Computed values

Calculations on a (110)-oriented Heusler YPd₂Sb surface with r2SCAN meta-GGA yield an E_surf of 0.9 J/m².
Calculations on YCuTe₂ (space group Pnma) with r2SCAN meta-GGA yield a ρ of 5.95 g/cm^3, a formation energy with respect to competing phases of 38 meV per atom and a cohesive energy of the solid of 4.19 eV atom⁻¹.
Calculations on a (121)-oriented Ca₂LaMg₄Ge₄ surface (space group Immm) with r2SCAN meta-GGA yield an E_surf of 0.7 J/m².
Calculations on Br|Si3|H at +1.5% strain with 16×10¹² holes per cm² with r2SCAN meta-GGA yield a bandgap Stark shift of 33 meV and a CET of 1.40 nm.